First-principles data

Calculations on W<sub>4</sub>NbTa<sub>3</sub> in Pmmm with PET-OMat-S (machine-learned potential) yield a formation energy of -0.1 eV per atom.